DFT results

Compound & Case & Theory & Radial distance R of the 4 nearest N atoms from Co [Å] & Co–N stretching force constant for the 4 nearest N neighbors [eV/Å²] \\
\hline
hexagonal GaN & Co_{Ga} defect, charge +2 & r2SCAN & 1.82 & 10.3 \\